{"compound": "Ta₂ZnC", "space_group": "R3̄m, no. 166", "method": "vdW-DF", "remark": "doubtful: it includes the strain energy of another functional's geometry", "E_f [eV/atom]": -0.39}